Simulation summary

Formula  Symmetry  Theory  DOS within ~0.2 eV of EF [states/eV per atom]
ordered Hf₀.₅Zr₁.₅P  No. 107  AM05  0.539